We ran rVV10 on Sn2Re2STe7 (P3m1) and found that its heat of formation is 0.12 eV/atom.